DFT results

Formula  System  Method  Greatest force pulling the O back [eV/Å]  Rise of the O at the greatest force [Å]  Angle of its flight from the normal (as the O comes clear) [degrees]  Kinetic energy of its lateral motion (as the O comes clear) [eV]  Kinetic energy of the slab (as the O comes clear) [eV]  Largest displacement in the slab (as the O comes clear) [Å]
fluorinated monoclinic HfO2(-111), with 18.3 F per nm²  recoil ejection of O from the surface, kick along the outward normal to the O atom, which has 4 O-Hf bonds to the surface and lies 2.94 Å below the highest atom, 1.31 nm² cell at 0 K, one trajectory after a recoil of 18.95 eV  r²SCAN molecular dynamics  11.63  1.25  56  0.59  3.33  1.33
surface obtained by adding 9.1 O atoms per nm² to bare Cu(111)  recoil ejection of O from the surface, 6.88 eV O recoil perpendicular to and away from the surface, outermost site, 3 O–Cu surface bonds, cell area 0.66 nm², 0 K, one run  r²SCAN molecular dynamics  5.08  0.89  9  0.01  0.37  0.32